First-principles data

Cs2BaZnCdS4 (Cm) by DFT (PBEsol) → alloy formation enthalpy from the C2/m parent compounds Cs2BaZn2S4 and Cs2BaCd2S4 8.756 meV atom⁻¹